harmonic transition-state theory on rev-vdW-DF2 gives N₂O* → NO* + N* on Mo(110) precovered with 1.8 CH₂CHCHCH₂/nm² (1.12 nm² cell) (remark: this method missed its lab check on clean surfaces' barriers; the layer rearranges into a higher form than its reference, and a lower one may exist; an adsorbed state may be short-lived; it may split as it lands; the layer has a lower arrangement that the search missed) a log10 of the forward rate constant in s⁻¹ (200 °C) of 8.6, a log10 of the forward rate constant in s⁻¹ (300 °C) of 9.4 and a log10 of the forward rate constant in s⁻¹ (400 °C) of 9.9.

harmonic transition-state theory on r2SCAN+rVV10//rev-vdW-DF2 gives the reaction Ir(EtCp)(chd)* + H* → Ir(chd)* + EtCpH* on Ir(100) (EtCpH: 1-ethylcyclopentadiene, chd: 1,3-cyclohexadiene) (remark: the same calculation in rev-vdW-DF2 missed its lab check on barriers; an adsorbed state has a lower form, perhaps behind a barrier; only an estimate, as no saddle converged) a log10 of the forward rate constant in s⁻¹ (200 °C, per site at unit coverages) of 12.4, a log10 of the forward rate constant in s⁻¹ (300 °C, per site at unit coverages) of 12.3 and a log10 of the forward rate constant in s⁻¹ (400 °C, per site at unit coverages) of 12.2.

harmonic transition-state theory on rev-vdW-DF2 predicts that the elementary step hfac* + H₂O* → H(hfac)* + OH* over Rh(100) (Hhfac: hexafluoroacetylacetone (enol), hfac: hexafluoroacetylacetonate) (remark: this method missed its lab check on barriers; a lower minimum lies just before the saddle) has a log10 of the forward rate constant in s⁻¹ (200 °C, per site at unit coverages) of 10.8, a log10 of the forward rate constant in s⁻¹ (300 °C, per site at unit coverages) of 10.7 and a log10 of the forward rate constant in s⁻¹ (400 °C, per site at unit coverages) of 10.7.

harmonic transition-state theory on optB88-vdW//rev-vdW-DF2 predicts that the reaction N2H4* → NH2NH* + H* on Ru(0001) precovered with 1.3 cod per nm² (1.59 nm² cell, cod: 1,5-cyclooctadiene) (remark: the same calculation in rev-vdW-DF2 missed its lab check on clean surfaces' barriers) has a log10 of the forward rate constant in s⁻¹ (200 °C) of 6.7, a log10 of the forward rate constant in s⁻¹ (300 °C) of 7.9, a log10 of the forward rate constant in s⁻¹ (400 °C) of 8.7 and a log10 of the backward rate constant in s⁻¹ (300 °C, per site at unit coverages) of -0.1.